Simulation summary

clean CoSi2(111) with the surface stacking sequence Si/Co/Si, surface Si atom (bonded to 3 Co and 3 Si, and to N of the adsorbate; 0.1 Å below the adsorbate-free surface's top heavy atom) beside intact adsorbed MeNH2, at a coverage of 0.91/nm²
functional: r2SCAN+rVV10
smallest bonded Si–Co distance: 2.27 Å
longest Si-Co bond distance: 2.29 Å
minimum Si–Si bond length: 2.56 Å
maximum bond distance r_max(Si–Si): 2.58 Å
Si–N bond length to the adsorbate: 1.94 Å